Simulation summary

cubic Sr2NiPoO6 (space group Fm-3m) by r2SCAN+U -> total magnetic moment per atom 0.00 μ_B/atom